Calculations on AgNiCu2Al4 [Pmmm] with DFT (PBEsol) yield a formation energy of -0.26 eV per atom. Calculations on ZrNbSe2Te2 [P2/m] with SevenNet-l3i5 (machine-learned potential) yield a lowest optical phonon at the zone centre (negative if imaginary) of 35.78 cm⁻¹. With PBE0@PBE, we obtain for K2SeBr6 [Fm-3m, No. 225] a calculated band gap of 3.11 eV. With SevenNet-l3i5 (machine-learned potential), we obtain for TiIrPd2Si4 [Pm] a formation energy of -0.49 eV per atom.